Calculated properties

compound  space group  method  result
Ga₂S  P6₃/mmc, #194  r2SCAN+rVV10  formation energy from the elements -0.20 eV per atom
Ca₃ZnO  Pm3̄m, #221  r2SCAN  atomic volume 22.2 Å^3/atom